HSE06 run on Ag3TeSe3Br (space group R3m) finished: volume per atom = 29.2 Å3/atom